Relaxed structures from a DFT study of Be on Ga's site next to Fe on Ga's site in GaN (P63mc)

They can include metastable forms and reference structures, such as a clean host or a free molecule. Learned potentials proposed many of the starting structures, and made any amorphous part.

A periodic cell (BeFeGa148N150, charge +1, net moment 3 μB), relaxed in HSE06:
300
Lattice="15.9242 0 0 -7.9621 13.7908 0 0 0 15.534" pbc="T T T"
Ga 3.199 1.872 0.023
Ga 12.731 1.875 0.013
Ga -6.379 12.819 0.031
Ga 6.392 12.834 0.013
Ga -3.191 12.87 0
Ga 3.188 12.872 0.003
N 0.01 1.821 1.877
N 6.367 1.836 1.946
N 9.558 1.837 1.947
N 12.746 1.84 1.949
N -1.595 4.598 1.944
N 1.593 4.596 1.943
N 4.773 4.593 1.946
N 7.96 4.593 1.95
N 11.148 4.594 1.95
N -3.186 7.353 1.948
N -0.001 7.356 1.949
N 3.184 7.354 1.948
N 6.368 7.351 1.948
N -4.777 10.108 1.948
N 4.778 10.111 1.949
N 3.186 1.838 1.962
N 9.553 7.351 1.95
N -1.593 10.113 1.95
N 1.593 10.114 1.95
N 7.961 10.106 1.95
N -6.368 12.849 1.973
N -3.186 12.869 1.952
N 0.001 12.871 1.951
N 3.188 12.872 1.952
N 6.374 12.862 1.952
Ga 1.622 0.887 2.591
Ga 4.789 0.91 2.594
Ga 7.962 0.918 2.587
Ga 11.141 0.916 2.591
Ga 14.307 0.893 2.587
Ga -0.001 3.709 2.572
Ga 3.188 3.683 2.596
Ga 6.368 3.675 2.587
Ga 9.552 3.677 2.589
Ga 12.735 3.684 2.594
Ga -1.594 6.445 2.588
Ga 1.592 6.445 2.588
Ga 4.777 6.434 2.587
Ga 7.961 6.432 2.588
Ga 11.146 6.436 2.589
Ga -3.183 9.191 2.588
Ga 0 9.197 2.588
Ga 3.183 9.193 2.588
Ga 6.369 9.186 2.59
Ga 9.556 9.187 2.589
Ga -4.764 11.935 2.6
Ga -1.589 11.95 2.589
Ga 4.77 11.942 2.594
Ga 7.962 11.931 2.606
Ga 1.591 11.951 2.59
N 1.588 0.917 4.53
N 4.778 0.916 4.541
N 7.963 0.919 4.539
N 11.15 0.919 4.54
N 14.338 0.919 4.524
N 0 3.666 4.516
N 3.184 3.677 4.54
N 6.368 3.675 4.539
N 9.555 3.675 4.54
N 12.74 3.676 4.54
N -1.591 6.432 4.538
N 1.591 6.432 4.537
N 4.776 6.433 4.539
N 7.961 6.433 4.54
N 11.148 6.434 4.54
N -3.184 9.191 4.54
N 0 9.193 4.54
N 3.185 9.192 4.54
N 6.369 9.191 4.542
N 9.555 9.192 4.542
N -4.774 11.948 4.546
N 7.96 11.946 4.548
N -1.592 11.951 4.541
N 1.594 11.952 4.541
N 4.779 11.951 4.542
Ga 0.001 1.836 5.177
Ga 3.189 1.839 5.175
Ga 6.371 1.838 5.181
Ga 9.554 1.838 5.18
Ga 12.738 1.839 5.178
Ga -1.594 4.596 5.174
Ga 1.594 4.596 5.174
Ga 4.779 4.597 5.18
Ga 7.961 4.595 5.178
Ga 11.144 4.597 5.18
Ga -3.185 7.354 5.179
Ga 0 7.356 5.178
Ga 3.185 7.354 5.178
Ga 6.369 7.352 5.179
Ga 9.554 7.352 5.179
Ga -4.776 10.107 5.183
Ga -1.592 10.112 5.179
Ga 1.593 10.112 5.178
Ga 4.778 10.109 5.181
Ga 7.962 10.104 5.185
Ga -6.368 12.861 5.178
Ga -3.182 12.868 5.184
Ga 0 12.871 5.179
Ga 3.184 12.87 5.181
Ga 6.371 12.865 5.182
N -0.001 1.839 7.12
N 3.185 1.838 7.121
N 6.369 1.837 7.132
N 9.556 1.837 7.133
N 12.743 1.837 7.128
N -1.59 4.595 7.124
N 1.591 4.594 7.124
N 4.775 4.595 7.132
N 7.961 4.595 7.131
N 11.148 4.595 7.132
N -3.184 7.354 7.131
N 0 7.354 7.129
N 3.185 7.354 7.13
N 6.369 7.354 7.132
N 9.554 7.354 7.131
N -4.778 10.113 7.134
N -1.593 10.113 7.131
N 1.593 10.113 7.13
N 4.778 10.113 7.132
N 7.962 10.113 7.135
N -6.37 12.869 7.124
N -3.186 12.872 7.135
N 0 12.872 7.131
N 3.187 12.872 7.133
N 6.372 12.873 7.131
Ga 1.595 0.917 7.754
Ga 4.775 0.92 7.77
Ga 7.961 0.919 7.77
Ga 11.148 0.92 7.769
Ga 14.334 0.919 7.767
Ga 0 3.677 7.764
Ga 3.184 3.674 7.767
Ga 6.369 3.676 7.769
Ga 9.554 3.677 7.768
Ga 12.741 3.677 7.766
Ga -1.592 6.435 7.766
Ga 1.592 6.435 7.764
Ga 4.777 6.434 7.769
Ga 7.962 6.434 7.767
Ga 11.147 6.435 7.767
Ga -3.185 9.194 7.77
Ga 0 9.195 7.766
Ga 3.185 9.193 7.767
Ga 6.37 9.192 7.77
Ga 9.555 9.192 7.771
Ga -4.779 11.952 7.771
Ga -1.592 11.952 7.768
Ga 1.592 11.952 7.767
Ga 4.778 11.951 7.768
Ga 7.966 11.952 7.77
N 1.593 0.919 9.692
N 4.769 0.922 9.724
N 7.96 0.922 9.725
N 11.153 0.923 9.726
N 14.338 0.921 9.722
N 0.001 3.677 9.716
N 3.181 3.671 9.721
N 6.367 3.676 9.722
N 9.554 3.677 9.722
N 12.742 3.676 9.722
N -1.593 6.434 9.721
N 1.592 6.435 9.717
N 4.776 6.433 9.722
N 7.962 6.435 9.721
N 11.147 6.436 9.721
N -3.188 9.197 9.723
N -0.001 9.195 9.719
N 3.186 9.195 9.72
N 6.372 9.195 9.724
N 9.554 9.195 9.723
N -4.784 11.958 9.725
N -1.594 11.954 9.72
N 1.594 11.954 9.721
N 4.781 11.954 9.723
N 7.967 11.957 9.726
Ga 0.016 1.837 10.345
Ga 3.171 1.832 10.366
Ga 6.362 1.838 10.36
Ga 9.554 1.839 10.357
Ga 12.748 1.839 10.356
Ga -1.588 4.596 10.354
Ga 1.593 4.598 10.351
Ga 4.773 4.592 10.357
Ga 7.959 4.596 10.355
Ga 11.147 4.598 10.353
Ga -3.186 7.357 10.355
Ga 0 7.357 10.352
Ga 3.185 7.355 10.353
Ga 6.369 7.354 10.356
Ga 9.553 7.356 10.355
Ga -4.78 10.12 10.36
Ga -1.593 10.115 10.355
Ga 1.592 10.114 10.354
Ga 4.778 10.113 10.355
Ga 7.965 10.117 10.359
Ga -6.369 12.888 10.368
Ga -3.187 12.872 10.355
Ga -0.001 12.872 10.355
Ga 3.186 12.872 10.355
Ga 6.373 12.872 10.352
N 0.115 1.785 12.301
N 3.063 1.774 12.33
N 6.338 1.83 12.316
N 9.559 1.835 12.314
N 12.779 1.832 12.325
N -1.572 4.579 12.314
N 1.589 4.598 12.309
N 4.754 4.575 12.312
N 7.956 4.593 12.31
N 11.151 4.594 12.309
N -3.184 7.359 12.31
N 0 7.357 12.306
N 3.183 7.356 12.308
N 6.366 7.356 12.31
N 9.553 7.359 12.309
N -4.788 10.144 12.315
N -1.594 10.118 12.308
N 1.593 10.116 12.308
N 4.78 10.119 12.311
N 7.97 10.141 12.313
N -3.188 12.873 12.307
N -0.002 12.872 12.309
N 3.19 12.873 12.31
N 6.376 12.879 12.317
N -6.373 13.01 12.333
Be 1.584 0.926 12.566
Ga 4.707 0.919 12.926
Ga 7.948 0.919 12.937
Ga 11.163 0.919 12.936
Ga 14.419 0.93 12.885
Ga 0.029 3.626 12.91
Ga 3.153 3.624 12.925
Ga 6.358 3.671 12.939
Ga 9.553 3.677 12.94
Ga 12.747 3.68 12.936
Ga -1.587 6.432 12.936
Ga 1.59 6.435 12.936
Ga 4.77 6.424 12.937
Ga 7.96 6.435 12.941
Ga 11.147 6.439 12.94
Ga -3.193 9.208 12.938
Ga -0.002 9.198 12.94
Ga 3.186 9.196 12.939
Ga 6.377 9.203 12.939
Ga 9.555 9.203 12.94
Ga -4.811 12.009 12.93
Ga -1.6 11.958 12.941
Ga 1.592 11.955 12.94
Ga 4.784 11.957 12.938
Ga 8 12.001 12.93
N 4.74 0.921 14.894
N 7.959 0.92 14.895
N 11.176 0.923 14.896
N 14.412 0.945 14.919
N -0.017 3.639 14.902
N 3.171 3.673 14.89
N 6.363 3.674 14.895
N 9.555 3.676 14.895
N 12.741 3.684 14.894
N -1.592 6.439 14.892
N 1.586 6.432 14.894
N 4.771 6.433 14.893
N 7.96 6.433 14.896
N 11.147 6.437 14.894
N -3.186 9.2 14.894
N 0 9.199 14.895
N 3.185 9.198 14.895
N 6.368 9.192 14.894
N 9.556 9.191 14.896
N 7.967 11.942 14.895
N -4.79 11.965 14.895
N -1.598 11.959 14.897
N 1.598 11.959 14.897
N 4.79 11.968 14.897
N 1.472 0.936 15.08
Fe 0.022 1.833 15.532
Ga 6.361 1.839 15.526
Ga 9.554 1.842 15.53
Ga -1.607 4.614 15.529
Ga 1.601 4.605 15.53
Ga 4.776 4.599 15.526
Ga 7.958 4.595 15.531
Ga 11.138 4.605 15.532
Ga -3.189 7.361 15.528
Ga -0.002 7.363 15.53
Ga 3.185 7.357 15.53
Ga 6.367 7.351 15.529
Ga 9.552 7.353 15.531
Ga -4.779 10.113 15.527
Ga -1.594 10.118 15.531
Ga 1.592 10.117 15.532
Ga 4.78 10.11 15.532
Ga 7.962 10.096 15.53
Ga -0.001 12.871 15.532

A periodic cell (BeFeGa148N150, net moment 4 μB), relaxed in HSE06:
300
Lattice="15.9242 0 0 -7.9621 13.7908 0 0 0 15.534" pbc="T T T"
Ga 6.388 1.841 0.001
Ga 9.565 1.84 0
Ga 12.754 1.845 -0.001
Ga 3.231 1.856 0.003
Ga 1.554 4.541 0.004
Ga -1.591 4.58 -0.001
Ga 4.775 4.601 0
Ga 7.96 4.598 -0.001
Ga 11.142 4.599 0.001
Ga -3.181 7.344 0
Ga 0.002 7.344 0
Ga 3.176 7.343 -0.001
Ga 6.366 7.357 0
Ga 9.552 7.355 -0.001
Ga -4.77 10.095 0.001
Ga -1.587 10.106 -0.001
Ga 1.596 10.111 0
Ga 4.782 10.126 -0.001
Ga 7.957 10.112 0
Ga -6.362 12.822 0.003
Ga -3.175 12.865 -0.001
Ga 0.008 12.869 -0.001
Ga 3.195 12.874 0
Ga 6.398 12.931 0.004
Be -0.318 2.022 0.117
N -0.026 1.853 1.809
N 3.182 1.84 1.941
N -6.373 12.872 1.941
N -3.185 12.871 1.95
N 6.368 1.838 1.953
N 9.553 1.839 1.953
N 12.732 1.843 1.952
N -1.601 4.6 1.952
N 1.589 4.594 1.954
N 4.776 4.597 1.952
N 7.959 4.598 1.953
N 11.141 4.6 1.953
N -3.187 7.355 1.953
N -0.002 7.354 1.953
N 3.182 7.354 1.952
N 6.367 7.356 1.953
N 9.552 7.356 1.953
N -4.778 10.114 1.953
N -1.593 10.112 1.952
N 1.592 10.113 1.953
N 4.776 10.116 1.952
N 7.961 10.113 1.952
N 0 12.871 1.952
N 3.184 12.872 1.953
N 6.37 12.874 1.954
Ga 1.55 0.943 2.52
Ga 4.773 0.918 2.586
Ga 7.962 0.919 2.589
Ga 11.147 0.92 2.588
Ga 14.346 0.933 2.554
Ga -0.006 3.657 2.554
Ga 3.181 3.681 2.584
Ga 6.367 3.678 2.589
Ga 9.552 3.678 2.589
Ga 12.734 3.68 2.586
Ga -1.594 6.434 2.588
Ga 1.589 6.431 2.585
Ga 4.774 6.436 2.588
Ga 7.959 6.436 2.588
Ga 11.144 6.437 2.589
Ga -3.185 9.193 2.589
Ga 0 9.192 2.588
Ga 3.185 9.193 2.586
Ga 6.367 9.195 2.588
Ga 9.552 9.194 2.589
Ga -4.778 11.955 2.586
Ga -1.591 11.951 2.588
Ga 1.594 11.952 2.588
Ga 4.779 11.956 2.585
Ga 7.956 11.953 2.584
N 1.579 0.926 4.496
N 4.773 0.919 4.537
N 7.96 0.92 4.542
N 11.145 0.919 4.541
N 14.334 0.924 4.519
N -0.004 3.672 4.519
N 3.183 3.678 4.536
N 6.367 3.678 4.542
N 9.552 3.678 4.543
N 12.735 3.679 4.539
N -1.594 6.437 4.541
N 1.59 6.435 4.539
N 4.775 6.435 4.542
N 7.96 6.436 4.542
N 11.145 6.437 4.543
N -3.187 9.195 4.542
N -0.001 9.194 4.542
N 3.184 9.193 4.541
N 6.368 9.195 4.542
N 9.552 9.195 4.542
N -4.78 11.955 4.537
N -1.594 11.952 4.541
N 1.592 11.952 4.542
N 4.776 11.953 4.539
N 7.96 11.952 4.536
Ga -0.003 1.84 5.164
Ga 3.172 1.836 5.158
Ga 6.366 1.839 5.176
Ga 9.554 1.839 5.178
Ga 12.741 1.839 5.167
Ga -1.592 4.594 5.167
Ga 1.586 4.594 5.165
Ga 4.774 4.596 5.176
Ga 7.96 4.597 5.177
Ga 11.145 4.597 5.178
Ga -3.186 7.355 5.178
Ga -0.001 7.354 5.177
Ga 3.182 7.354 5.177
Ga 6.367 7.356 5.177
Ga 9.552 7.356 5.177
Ga -4.78 10.115 5.176
Ga -1.593 10.113 5.177
Ga 1.592 10.113 5.177
Ga 4.776 10.115 5.177
Ga 7.96 10.116 5.176
Ga -6.375 12.882 5.158
Ga -3.187 12.872 5.174
Ga -0.001 12.871 5.177
Ga 3.185 12.872 5.177
Ga 6.368 12.878 5.165
N -0.001 1.839 7.12
N 3.18 1.838 7.118
N 6.367 1.838 7.13
N 9.554 1.838 7.132
N 12.739 1.839 7.123
N -1.594 4.596 7.123
N 1.589 4.596 7.121
N 4.774 4.596 7.131
N 7.96 4.597 7.131
N 11.146 4.597 7.132
N -3.186 7.355 7.132
N -0.001 7.354 7.132
N 3.182 7.354 7.131
N 6.367 7.356 7.131
N 9.553 7.356 7.131
N -4.779 10.114 7.13
N -1.593 10.113 7.131
N 1.592 10.113 7.131
N 4.776 10.115 7.131
N 7.96 10.116 7.131
N -6.372 12.874 7.118
N -3.187 12.872 7.129
N -0.001 12.871 7.131
N 3.185 12.872 7.132
N 6.369 12.873 7.121
Ga 1.59 0.92 7.756
Ga 4.773 0.921 7.761
Ga 7.961 0.919 7.765
Ga 11.149 0.921 7.766
Ga 14.33 0.92 7.758
Ga -0.002 3.678 7.758
Ga 3.179 3.676 7.761
Ga 6.367 3.678 7.765
Ga 9.553 3.678 7.766
Ga 12.74 3.676 7.765
Ga -1.593 6.432 7.766
Ga 1.591 6.432 7.766
Ga 4.775 6.436 7.766
Ga 7.96 6.436 7.766
Ga 11.146 6.436 7.766
Ga -3.186 9.193 7.765
Ga 0 9.192 7.766
Ga 3.184 9.193 7.767
Ga 6.368 9.195 7.766
Ga 9.553 9.195 7.765
Ga -4.781 11.954 7.761
Ga -1.593 11.952 7.765
Ga 1.593 11.952 7.766
Ga 4.779 11.954 7.766
Ga 7.96 11.956 7.761
N 1.592 0.919 9.711
N 4.774 0.92 9.719
N 7.962 0.919 9.719
N 11.151 0.921 9.722
N 14.331 0.919 9.711
N -0.001 3.678 9.711
N 3.179 3.677 9.72
N 6.367 3.677 9.719
N 9.554 3.678 9.719
N 12.742 3.676 9.722
N -1.592 6.43 9.722
N 1.591 6.429 9.723
N 4.775 6.435 9.72
N 7.96 6.436 9.72
N 11.146 6.435 9.719
N -3.185 9.193 9.719
N 0 9.192 9.72
N 3.185 9.193 9.722
N 6.368 9.195 9.72
N 9.553 9.195 9.719
N -4.78 11.953 9.719
N -1.593 11.951 9.719
N 1.594 11.952 9.72
N 4.781 11.955 9.723
N 7.959 11.956 9.72
Ga -0.004 1.84 10.337
Ga 3.181 1.839 10.35
Ga -6.372 12.874 10.35
Ga 6.37 1.839 10.353
Ga 9.557 1.839 10.355
Ga 12.746 1.837 10.364
Ga -1.589 4.591 10.364
Ga 1.584 4.591 10.366
Ga 4.774 4.596 10.354
Ga 7.961 4.597 10.355
Ga 11.148 4.596 10.354
Ga -3.184 7.352 10.355
Ga 0 7.352 10.356
Ga 3.182 7.353 10.358
Ga 6.368 7.355 10.354
Ga 9.553 7.355 10.355
Ga -4.778 10.112 10.353
Ga -1.592 10.111 10.355
Ga 1.593 10.112 10.356
Ga 4.777 10.116 10.358
Ga 7.961 10.115 10.354
Ga -3.185 12.871 10.352
Ga 0.001 12.871 10.355
Ga 3.187 12.872 10.356
Ga 6.369 12.881 10.366
N 0.009 1.833 12.281
N 3.188 1.841 12.314
N 6.373 1.838 12.307
N 9.56 1.839 12.308
N 12.754 1.836 12.32
N -1.583 4.584 12.32
N 1.578 4.584 12.325
N 4.775 4.597 12.308
N 7.961 4.597 12.308
N 11.147 4.596 12.307
N -3.182 7.349 12.308
N 0 7.351 12.31
N 3.18 7.351 12.312
N 6.368 7.355 12.308
N 9.554 7.355 12.308
N -4.775 10.109 12.307
N -1.591 10.11 12.308
N 1.593 10.112 12.309
N 4.777 10.118 12.312
N 7.96 10.114 12.308
N -6.371 12.866 12.314
N -3.183 12.869 12.307
N 0.003 12.87 12.308
N 3.188 12.872 12.31
N 6.373 12.889 12.325
Fe 1.578 0.927 12.947
Ga 4.786 0.915 12.945
Ga 7.969 0.918 12.943
Ga 11.156 0.92 12.945
Ga 3.182 3.685 12.949
Ga 6.369 3.677 12.944
Ga 9.555 3.678 12.944
Ga 12.738 3.677 12.948
Ga -1.589 6.427 12.945
Ga 4.775 6.437 12.944
Ga 7.961 6.436 12.944
Ga 11.146 6.434 12.944
Ga -3.181 9.188 12.943
Ga 0.002 9.189 12.945
Ga 3.185 9.193 12.947
Ga 6.367 9.194 12.944
Ga 9.554 9.193 12.944
Ga -4.77 11.946 12.945
Ga -1.588 11.948 12.943
Ga 7.953 11.95 12.949
Ga 1.597 11.951 12.945
Ga 14.356 0.938 12.999
Ga -0.005 3.647 12.999
Ga 1.587 6.426 12.952
Ga 4.782 11.96 12.952
N 1.756 0.824 14.796
N 4.803 0.913 14.895
N 7.974 0.917 14.896
N 11.16 0.921 14.898
N 14.419 1.001 14.95
N -0.028 3.56 14.95
N 3.184 3.676 14.898
N 6.368 3.678 14.897
N 9.551 3.678 14.897
N 12.728 3.683 14.898
N -1.588 6.423 14.898
N 1.584 6.403 14.904
N 4.775 6.436 14.897
N 7.959 6.437 14.897
N 11.144 6.437 14.897
N -3.178 9.183 14.896
N 0.005 9.186 14.898
N 3.188 9.191 14.9
N 6.368 9.195 14.897
N 9.553 9.194 14.897
N -4.759 11.931 14.895
N -1.584 11.946 14.897
N 1.601 11.951 14.898
N 4.8 11.975 14.904
N 7.962 11.952 14.898

A periodic cell (BeFeGa148N150, charge -1, net moment 5 μB), relaxed in HSE06:
300
Lattice="15.9242 0 0 -7.9621 13.7908 0 0 0 15.534" pbc="T T T"
N -0.002 1.836 1.949
N 3.185 1.844 1.929
N 6.371 1.838 1.948
N 1.598 4.595 1.929
N 4.773 4.595 1.929
N 0 7.355 1.95
N 3.185 7.357 1.948
N 6.37 7.355 1.95
N -6.37 12.871 1.95
N -3.185 12.871 1.95
N 9.554 1.839 1.953
N 12.739 1.839 1.953
N -1.594 4.598 1.951
N 7.962 4.597 1.95
N 11.146 4.597 1.952
N -3.186 7.356 1.953
N 9.554 7.355 1.953
N -4.778 10.113 1.953
N -1.592 10.114 1.952
N 1.592 10.113 1.953
N 4.777 10.113 1.953
N 7.961 10.114 1.952
N 0 12.871 1.953
N 3.184 12.871 1.953
N 6.369 12.871 1.953
Ga 1.599 0.925 2.573
Ga 4.771 0.925 2.573
Ga 7.959 0.921 2.586
Ga 11.147 0.92 2.587
Ga 14.334 0.921 2.586
Ga 0.008 3.68 2.569
Ga 3.185 3.678 2.571
Ga 6.361 3.68 2.573
Ga 9.552 3.679 2.586
Ga 12.741 3.679 2.586
Ga -1.591 6.435 2.586
Ga 1.594 6.428 2.573
Ga 4.775 6.428 2.573
Ga 7.959 6.435 2.585
Ga 11.146 6.436 2.587
Ga -3.185 9.194 2.587
Ga 0 9.191 2.586
Ga 3.185 9.19 2.586
Ga 6.369 9.191 2.586
Ga 9.554 9.194 2.587
Ga -4.777 11.955 2.585
Ga -1.595 11.954 2.586
Ga 1.591 11.952 2.588
Ga 4.778 11.951 2.587
Ga 7.964 11.954 2.586
N 1.593 0.92 4.532
N 4.776 0.92 4.532
N 7.961 0.92 4.542
N 11.146 0.92 4.542
N 14.332 0.92 4.542
N 0.001 3.678 4.53
N 3.185 3.678 4.53
N 6.368 3.678 4.532
N 9.553 3.678 4.541
N 12.739 3.678 4.542
N -1.592 6.436 4.541
N 1.592 6.435 4.532
N 4.777 6.435 4.532
N 7.961 6.435 4.541
N 11.146 6.436 4.542
N -3.185 9.194 4.542
N -0.001 9.193 4.541
N 3.184 9.193 4.542
N 6.369 9.193 4.542
N 9.554 9.194 4.542
N -4.778 11.953 4.541
N -1.594 11.952 4.541
N 1.592 11.952 4.542
N 4.777 11.952 4.542
N 7.962 11.952 4.541
Ga 0.004 1.842 5.173
Ga 3.185 1.841 5.17
Ga 6.365 1.841 5.174
Ga 9.553 1.839 5.177
Ga 12.74 1.839 5.177
Ga -1.588 4.595 5.175
Ga 1.593 4.596 5.169
Ga 4.775 4.596 5.17
Ga 7.957 4.595 5.176
Ga 11.146 4.597 5.178
Ga -3.184 7.355 5.177
Ga 0.003 7.352 5.176
Ga 3.185 7.35 5.175
Ga 6.365 7.352 5.176
Ga 9.553 7.354 5.178
Ga -4.778 10.115 5.178
Ga -1.592 10.114 5.178
Ga 1.592 10.112 5.177
Ga 4.777 10.112 5.177
Ga 7.961 10.114 5.178
Ga -6.369 12.876 5.176
Ga -3.186 12.876 5.176
Ga -0.002 12.872 5.177
Ga 3.184 12.871 5.178
Ga 6.37 12.872 5.177
N 0.003 1.841 7.129
N 3.185 1.839 7.12
N 6.366 1.841 7.13
N 9.553 1.839 7.131
N 12.739 1.839 7.13
N -1.59 4.596 7.13
N 1.592 4.597 7.12
N 4.776 4.597 7.12
N 7.958 4.596 7.131
N 11.146 4.597 7.131
N -3.185 7.355 7.131
N 0.003 7.353 7.13
N 3.184 7.351 7.13
N 6.366 7.353 7.131
N 9.553 7.355 7.132
N -4.778 10.114 7.131
N -1.592 10.114 7.132
N 1.592 10.113 7.131
N 4.777 10.112 7.131
N 7.961 10.114 7.132
N -6.37 12.875 7.13
N -3.186 12.875 7.131
N -0.001 12.872 7.131
N 3.184 12.871 7.131
N 6.37 12.871 7.131
Ga 1.599 0.926 7.775
Ga 4.77 0.926 7.776
Ga 7.957 0.922 7.767
Ga 11.146 0.92 7.768
Ga 14.335 0.922 7.765
Ga 0.008 3.68 7.775
Ga 3.185 3.677 7.765
Ga 6.36 3.68 7.776
Ga 9.551 3.679 7.769
Ga 12.741 3.678 7.767
Ga -1.59 6.435 7.767
Ga 1.594 6.427 7.775
Ga 4.774 6.426 7.777
Ga 7.958 6.434 7.769
Ga 11.146 6.436 7.768
Ga -3.185 9.194 7.768
Ga 0 9.191 7.769
Ga 3.184 9.189 7.767
Ga 6.368 9.191 7.769
Ga 9.554 9.194 7.769
Ga -4.778 11.956 7.769
Ga -1.595 11.954 7.769
Ga 1.591 11.952 7.768
Ga 4.778 11.951 7.768
Ga 7.964 11.954 7.769
N 1.603 0.927 9.724
N 4.768 0.928 9.726
N 7.96 0.92 9.719
N 11.146 0.92 9.72
N 14.331 0.919 9.717
N 0.01 3.681 9.727
N 3.185 3.677 9.696
N 6.357 3.681 9.726
N 9.55 3.679 9.722
N 12.74 3.678 9.72
N -1.592 6.437 9.718
N 1.594 6.425 9.726
N 4.774 6.423 9.727
N 7.96 6.435 9.721
N 11.146 6.436 9.721
N -3.186 9.195 9.721
N 0 9.191 9.722
N 3.184 9.192 9.719
N 6.369 9.19 9.722
N 9.554 9.194 9.721
N -4.778 11.954 9.72
N -1.596 11.954 9.722
N 1.591 11.952 9.72
N 4.777 11.951 9.72
N 7.965 11.954 9.722
Ga 0.005 1.838 10.356
Ga 6.364 1.842 10.361
Ga 9.551 1.84 10.357
Ga 12.741 1.84 10.356
Ga 3.185 1.872 10.411
Ga -1.585 4.597 10.358
Ga 1.623 4.581 10.408
Ga 4.748 4.58 10.412
Ga 7.949 4.594 10.362
Ga 11.146 4.596 10.359
Ga 0.007 7.346 10.361
Ga 3.184 7.348 10.361
Ga 6.36 7.346 10.362
Ga -3.183 7.354 10.358
Ga 9.551 7.354 10.358
Ga -4.778 10.117 10.357
Ga -1.592 10.114 10.358
Ga 1.593 10.111 10.357
Ga 4.776 10.11 10.357
Ga 7.96 10.114 10.359
Ga -6.366 12.883 10.362
Ga -3.189 12.883 10.362
Ga -0.002 12.873 10.357
Ga 3.184 12.871 10.357
Ga 6.371 12.873 10.357
N -0.001 1.819 12.301
N 6.372 1.838 12.307
N 9.553 1.838 12.309
N 12.739 1.838 12.309
N 3.187 1.95 12.347
N 1.703 4.547 12.344
N 4.685 4.54 12.348
N -1.592 4.603 12.306
N 7.942 4.592 12.312
N 11.141 4.595 12.311
N 0.014 7.342 12.312
N 6.354 7.341 12.313
N -3.185 7.358 12.31
N 3.186 7.359 12.308
N 9.55 7.354 12.311
N -4.778 10.117 12.31
N -1.591 10.115 12.311
N 1.593 10.113 12.309
N 4.776 10.112 12.309
N 7.959 10.115 12.311
N -6.363 12.888 12.313
N -3.189 12.891 12.313
N 0 12.872 12.309
N 3.184 12.871 12.31
N 6.367 12.868 12.309
Ga 7.953 0.924 12.944
Ga 11.146 0.922 12.944
Ga 14.338 0.921 12.944
Ga 1.631 0.969 12.938
Ga 4.744 0.97 12.938
Fe 0.06 3.683 12.932
Ga 6.31 3.681 12.938
Ga 9.539 3.679 12.943
Ga 12.747 3.68 12.943
Ga -1.585 6.434 12.943
Ga 1.62 6.384 12.939
Ga 4.749 6.379 12.938
Ga 7.951 6.43 12.943
Ga 11.146 6.435 12.943
Ga -3.185 9.197 12.944
Ga 0.005 9.183 12.943
Ga 3.185 9.185 12.944
Ga 6.364 9.182 12.943
Ga 9.553 9.195 12.944
Ga 4.778 11.949 12.945
Ga -4.777 11.964 12.943
Ga -1.6 11.963 12.943
Ga 1.59 11.951 12.944
Ga 7.969 11.963 12.943
Be 3.196 3.676 12.951
N 3.188 3.678 14.782
N 1.592 0.92 14.896
N 4.779 0.92 14.895
N 7.963 0.918 14.898
N 11.147 0.92 14.899
N 14.33 0.918 14.898
N 0 3.677 14.906
N 6.37 3.676 14.896
N 9.553 3.678 14.898
N 12.739 3.679 14.898
N -1.594 6.437 14.897
N 1.594 6.437 14.896
N 4.776 6.436 14.896
N 7.962 6.436 14.897
N 11.146 6.436 14.898
N -3.186 9.195 14.899
N -0.001 9.193 14.898
N 3.185 9.196 14.898
N 6.37 9.193 14.898
N 9.555 9.194 14.898
N -4.777 11.952 14.898
N -1.594 11.953 14.898
N 1.592 11.952 14.899
N 4.777 11.952 14.899
N 7.963 11.953 14.898
Ga 0.005 1.839 15.525
Ga 6.365 1.841 15.524
Ga 9.552 1.84 15.531
Ga 12.741 1.84 15.531
Ga 3.185 1.881 15.482
Ga -1.585 4.596 15.527
Ga 1.633 4.577 15.481
Ga 4.742 4.576 15.483
Ga 7.952 4.595 15.527
Ga 11.146 4.596 15.53
Ga 0.007 7.348 15.526
Ga 6.362 7.348 15.526
Ga -3.184 7.355 15.532
Ga 3.185 7.35 15.525
Ga 9.552 7.354 15.531
Ga -4.778 10.116 15.532
Ga -1.592 10.114 15.53
Ga 1.592 10.111 15.531
Ga 4.777 10.111 15.532
Ga 7.961 10.114 15.53
Ga -6.367 12.881 15.526
Ga -3.187 12.881 15.526
Ga -0.002 12.873 15.531
Ga 3.184 12.871 15.532
Ga 6.371 12.872 15.531
